DFT (PBEsol) run on Ta self-diffusion along the Σ5 (310)[001] symmetric tilt grain boundary in bcc Ta (remark: the same calculation in r2SCAN missed its lab check) finished: vacancy migration barrier along [001] (Ta vacancy) = 1.20 eV, vacancy migration barrier along [1-30] (Ta vacancy) = 1.20 eV, self-interstitial migration barrier along [001] (Ta) = 0.88 eV, self-interstitial migration barrier along [1-30] (Ta) = 0.88 eV